Simulation summary

Compound, Space group, Method, Remark, Highest optical phonon frequency at Γ [cm⁻¹]
Sr2OsGa, R3m, GGA-PBEsol, without LO-TO splitting, 243